Computed values

compound, space group, case, theory, remark, result
zirconium carbide, Fm-3m, "niobium impurity atoms dissolved, chemical-potential range limited by precipitation of the pure elements or by vacancies forming spontaneously, without other compounds as competing phases", optB86b-vdW on r2SCAN geometries, not checked against measurements, "equilibrium interstitial diffusion activation energy Q in the Zr-rich limit, measured from its lowest-energy site 10.17 eV; equilibrium interstitial diffusion activation energy Q in the C-rich limit, measured from its lowest-energy site 11.36 eV"
RuSi, Pm-3m, "dissolved Au, rich limits set by the pure elements or spontaneous vacancies, ignoring other compounds", RPBE on r2SCAN geometries, not checked against measurements; this route is in doubt, "equilibrium interstitial diffusion activation energy Q in the Ru-rich limit, measured from its lowest-energy site 6.80 eV; equilibrium interstitial diffusion activation energy Q in the Si-rich limit, measured from its lowest-energy site 6.66 eV"